| Formula | Case | Functional | Remark | Segregation energy of the defect from the CoSi lattice interior (negative = trapped at the boundary) [eV] |
|---|---|---|---|---|
| diffusion of the Si vacancy along the coincidence interface of B20 CoSi(001) with bcc Ta(110) | domain matching at 6:15 surface unit cells, 1° twist, Ta carrying strains of 2.7% and -3.2% | RPBE | the same calculation in r2SCAN missed its lab check; an idealized interface; not relaxed in its magnetic state; the interface was relaxed in a higher electronic state | -1.23 |